formula  space group  system  functional  result
one Pd atom on free-standing graphene with a single C vacancy, at 6% biaxial tension  -  where it lands  r2SCAN+rVV10  Bader charge of Pd 0.45 e; Hirshfeld moment of Pd 0.00 μB; net spin moment 0 μB; shortest Pd-C distance 1.94 Å
Cu  Fm-3m  Pd on Cu's site at the intrinsic stacking fault on (111)  r2SCAN  Bader charge of Pd (on the site nearest the fault plane) -0.41 e; distance from Pd to its nearest atom (on the site nearest the fault plane) 2.568 Å; Bader charge of Pd (far from the fault) -0.41 e; distance from Pd to its nearest atom (far from the fault) 2.567 Å; relaxation volume (far from the fault) 4.1 Å³
one Pd atom adsorbed on 6% biaxially tensile-strained free-standing pristine monolayer 1H-WSe2  -  relaxed adsorption geometry  r2SCAN+rVV10  Bader charge of Pd 0.04 e; Hirshfeld moment of Pd 0.00 μB; net spin moment 0 μB; shortest Pd-Se distance 2.46 Å; shortest Pd-W distance 2.74 Å
one Pd atom on free-standing monolayer 1H-MoS2 with one Mo vacancy  -  where it lands  r2SCAN+rVV10  Bader charge of Pd 0.33 e; Hirshfeld moment of Pd 0.00 μB; net spin moment 0 μB; shortest Pd-S distance 2.29 Å
Pd single atom on pristine 1T-phase ZrS2 monolayer, free-standing  -  relaxed adsorption geometry  r2SCAN+rVV10  Bader charge of Pd 0.05 e; Hirshfeld moment of Pd 0.00 μB; net spin moment 0 μB; shortest Pd-S distance 2.35 Å; shortest Pd-Zr distance 2.92 Å
one Pd atom on free-standing pristine monolayer h-BN, at 2% biaxial tension  -  where it lands  r2SCAN+rVV10  Bader charge of Pd 0.07 e; Hirshfeld moment of Pd 0.00 μB; net spin moment 0 μB; shortest Pd-N distance 2.10 Å
Al3Sc  Pm-3m, no. 221  Pd on Sc's site at the superlattice intrinsic stacking fault on (111), R = 1/3[-1-12]  r2SCAN  Bader charge of Pd (on the site nearest the fault plane) -2.35 e; distance from Pd to its nearest atom (on the site nearest the fault plane) 2.455 Å; Bader charge of Pd (far from the fault) -2.20 e; distance from Pd to its nearest atom (far from the fault) 2.509 Å; relaxation volume (far from the fault) -2.0 Å³